Simulation summary

Compound	System	Method	Remark	Result
nitrided SiO2 on Si(001)	O atom (bonded to 2 Si at 1.61 to 1.62 Å with an angle of 158°; 3.3 Å from the defect's centre; 0.7 Å into the amorphous SiO2 from the interface) at an N dangling bond (backed by two Si) with O in place of the N (charge 0; 1.9 Å into the amorphous SiO2 from the interface) in a stack	r2SCAN ΔSCF on HSE06 geometries	atoms' shifts narrowly missed their lab check; one small model of the interface	core-level O 1s binding-energy shift (relative to the mean line inside the amorphous SiO2 without the defect) -0.81 eV
amorphous oxide with a metal composition of In:Ga:Zn = 3:1:1	O atom (neighbours Ga at 1.85 Å (which has 4 O), Ga at 1.88 Å (4 O), Zn at 1.93 Å (4 O); 2.44 Å from the defect) at interstitial H (charge -1; as H on metal; nearest metals In at 1.8 Å, Ga at 1.8 Å, In at 3.1 Å, Ga at 3.1 Å and In at 3.4 Å)	LAK ΔSCF on r2SCAN geometries	not checked against measurements; a learned potential made the glass; usually not the lowest form at this charge; without the cell's charged background, about 0.2 eV higher per unit of positive charge	core-level O 1s binding-energy shift (relative to its element's mean in the defect-free film) 0.05 eV
interface model of monoclinic HfO2(001) on a-SiO2	O atom (bonded to 1 H at 0.96 Å and 2 Hf at 2.05 to 2.25 Å; bonded to the added H; 0.3 Å into the monoclinic HfO2 from the interface) at an O vacancy with added 2 H (charge +2; 0.1 Å into the monoclinic HfO2 from the interface) in a stack	HSE06 ΔSCF	atoms' shifts narrowly missed their lab check; one small model of the interface	core-level O 1s binding-energy shift (relative to the same atom without the defect) 3.16 eV
(2×1)-reconstructed Si(100) surface with one Si–NH2 and one Si–H per dimer, all Si–NH2 on the same side of the row	O atom (in C2H4O2; bonded to C, and to Si of the surface) of reacted acetic acid (inserted into a surface Si-Si bond), coverage = 0.85/nm2	r2SCAN ΔSCF on r2SCAN+rVV10 geometries	not checked against measurements; other products may be lower	core-level O 1s binding-energy shift (relative to O bonded to C in gaseous AcOH) -2.36 eV; initial-state part of the O 1s shift (relative to O bonded to C in gaseous AcOH) 0.30 eV; final-state (screening) part of the O 1s shift (relative to O bonded to C in gaseous AcOH) -2.66 eV